First-principles data

TiNb8C6As4 [P2/m]
functional: DFT (r2SCAN)
crystallographic density D_x: 7.27 g/cc
cohesion energy: 6.59 eV atom⁻¹
electronic density of states at the Fermi level N(E_F): 0.417 per eV per atom